Simulation summary

According to r2SCAN+rVV10 shifted to the HSE06 gap, C14H10IN [Cc] has a direct-transition absorption onset at α = 1 × 10⁴ cm⁻¹ of 4.22 eV, a calculated absorption threshold measured from the band-gap energy of 0.09 eV, a direct-transition absorption onset at α = 10 × 10⁴ cm⁻¹ of 4.22 eV, a direct absorption coefficient at 589 nm of 0.00 per μm and an ideal PCE at 0.5 μm absorber thickness (direct transitions only) of 0.0 %.
According to DFT (r2SCAN), Sc3Ru2Ag [P4/mmm] has an electric field gradient (EFG) V_zz at ruthenium nuclei of 4.00 ×10²¹ V/m², a ruthenium electric field gradient (EFG) asymmetry parameter of 0.00, an absolute value of the nuclear quadrupole coupling constant of ruthenium of 44.5 MHz, a highest Ru NQR frequency of 13.3 MHz, an electric field gradient (EFG) V_zz at silver nuclei of -7.29 ×10²¹ V/m² and a silver electric field gradient (EFG) asymmetry parameter of 0.00.
At the DFT (r2SCAN) level, MgMn3C [P4mm] shows a calculated band gap of 0.00 eV.
According to DFT (r2SCAN), Ba2PtGa3 [Fmmm] has an average net Bader charge per Ba atom of 1.25 e, an average net Bader charge per Pt atom of -1.33 e and an average net Bader charge per Ga atom of -0.39 e.